Calculated properties

r²SCAN+rVV10 predicts that P-3m1 SrZn2As2(10-11) on Pmc21 ScAlN2(110) [wurtzite (10-10)] has a W_sep of 1.19 J/m^2, a minimum distance across the interface d_min of 1.94 Å and an interface dipole of 0.771 eV.